Calculated properties

Zr2C (space group P-3m1), keeping the Ti2C lattice | TPSS | near-Fermi-level density of states (DOS, window half-width ≈ 0.2 eV): 0.700 states/eV per atom | mean magnitude of the group velocity on the Fermi surface: 3.755 10⁵ m/s
PbCd3S4 (space group Pm-3m) | PBEsol | near-Fermi-level density of states (DOS, window half-width ≈ 0.2 eV): 0.130 states/eV per atom | arithmetic mean of the Voigt and Reuss shear moduli: 32.92 GPa | Young's modulus E in the Hill approximation: 86.07 GPa | single-crystal elastic constant C11: 134.1 GPa | single-crystal elastic constant C12: 44.55 GPa | single-crystal elastic constant C44: 26.76 GPa
Ru2LaSi2 (space group I4/mmm) | HSE06 | near-Fermi-level density of states (DOS, window half-width ≈ 0.2 eV): 0.297 states/eV per atom
PtSrBa (space group P4/nmm) | r2SCAN | near-Fermi-level density of states (DOS, window half-width ≈ 0.2 eV): 0.583 states/eV per atom | single-crystal elastic constant C11: 39.63 GPa | single-crystal elastic constant C12: 16.37 GPa | single-crystal elastic constant C13: 29.21 GPa | single-crystal elastic constant C33: 51.32 GPa | single-crystal elastic constant C44: -13.60 GPa
CoIrRu (space group P3m1) | r2SCAN | near-Fermi-level density of states (DOS, window half-width ≈ 0.2 eV): 0.815 states/eV per atom | degree of spin polarisation around EF: -13.94 % | largest atomic spin magnetic moment: 2.033 μB
Ga2Hf3 (space group P4/mbm) | PBEsol | near-Fermi-level density of states (DOS, window half-width ≈ 0.2 eV): 1.036 states/eV per atom
WPtS2Se2 (space group Pm) | rev-vdW-DF2 | near-Fermi-level density of states (DOS, window half-width ≈ 0.2 eV): 0.603 states/eV per atom
SeTe (space group C2/m) | optPBE-vdW | near-Fermi-level density of states (DOS, window half-width ≈ 0.2 eV): 0.328 states/eV per atom | mean magnitude of the group velocity on the Fermi surface: 7.377 10⁵ m/s
AgCs2SiBr5Cl (space group I4mm) | LDA | near-Fermi-level density of states (DOS, window half-width ≈ 0.2 eV): 0.111 states/eV per atom
Au4SrSb2 (space group R-3m) | r2SCAN | near-Fermi-level density of states (DOS, window half-width ≈ 0.2 eV): 0.208 states/eV per atom
AlNi2Li (space group P4/mmm), keeping the MgNi2Al lattice | HSE06 | near-Fermi-level density of states (DOS, window half-width ≈ 0.2 eV): 0.341 states/eV per atom | mean magnitude of the group velocity on the Fermi surface: 6.384 10⁵ m/s
ZnAuNi2 (space group P4/mmm), pressurized to 5 GPa | LDA | near-Fermi-level density of states (DOS, window half-width ≈ 0.2 eV): 1.001 states/eV per atom | mean magnitude of the group velocity on the Fermi surface: 2.698 10⁵ m/s | degree of spin polarisation around EF: -24.38 % | largest atomic spin magnetic moment: 0.177 μB
AlHf4C2Se (space group P-6m2), +0.75% isotropic strain within the (0001) plane | optB88-vdW | near-Fermi-level density of states (DOS, window half-width ≈ 0.2 eV): 0.200 states/eV per atom
Pd3Ti (space group I4/mmm), keeping the VPd3 lattice | PBEsol | near-Fermi-level density of states (DOS, window half-width ≈ 0.2 eV): 0.529 states/eV per atom | mean magnitude of the group velocity on the Fermi surface: 3.539 10⁵ m/s
Co2LiSbSe4 (space group I-42m), (001)-plane biaxial strain: -1.5%, cell clamped out of plane | PBEsol | near-Fermi-level density of states (DOS, window half-width ≈ 0.2 eV): 0.795 states/eV per atom | elastic strain energy: 3.356 meV/atom | average in-plane stress (σxx + σyy)/2 (tensile > 0): -1.720 GPa
TiAg2Al (space group Fm-3m) | LDA | near-Fermi-level density of states (DOS, window half-width ≈ 0.2 eV): 0.576 states/eV per atom | mean magnitude of the group velocity on the Fermi surface: 3.945 10⁵ m/s